Crystal & Case & Theory & Remark & Adsorption energy before reaction (negative if bound) [eV] \\
\hline
adsorbate-free Si(001)-2×1 with SB steps in the rebonded configuration & reaction SiH2Cl2(g) → SiHCl2* + H* (dissociative adsorption) at two neighbouring rebonded atoms at a step's foot (bare Si and bare Si), A = 4.73 nm² per surface cell & r2SCAN+rVV10 & not checked against measurements; the steps were kept buckled, though a level form with spins is lower in some methods & -0.62 \\